Computed values

According to DFT (LDA), LaNiAgSi2 in P4/nmm has an electronic density of states near the Fermi level (within about 0.2 eV) of 0.367 states/eV per atom. At the r²SCAN+SOC level, a SrAuIn(100) slab in Pnma, #62 (thickness t = 11.5 Å) shows an electronic density of states near the Fermi level (within about 0.2 eV) of 0.622 states/eV per atom. According to DFT (PBEsol), a β-Mn-type Mo3Al2C(001) slab (thickness t = 6.8 Å) has an electronic density of states near the Fermi level (within about 0.2 eV) of 0.687 states/eV per atom. At the DFT (PBEsol) level, a slab cut parallel to the (001) plane of ZrAgAl (~11 Å thick, indexed on the ordered crystal's axes, outermost Ag replaced by Hg) shows an electronic density of states near the Fermi level (within about 0.2 eV) of 0.575 states/eV per atom. According to r²SCAN+rVV10, a CrNi4(101) slab in I4/m, #87 (thickness t = 8.7 Å) has an electronic density of states near the Fermi level (within about 0.2 eV) of 1.382 states/eV per atom. According to hybrid DFT (HSE06), Au5Cu3 in P4/mmm, #123 has an electronic density of states near the Fermi level (within about 0.2 eV) of 0.243 states/eV per atom. At the r²SCAN+rVV10+SOC level, a nanosheet of Zr2SSeTe2 in Pm, #6 (number of layers: 2) shows an electronic density of states near the Fermi level (within about 0.2 eV) of 0.144 states/eV per atom. At the DFT (r2SCAN) level, a Cr2Pt6B(111) slab in Fm-3m, #225 (thickness t = 4.6 Å) (remark: doubtful) shows an electronic density of states near the Fermi level (within about 0.2 eV) of 0.822 states/eV per atom.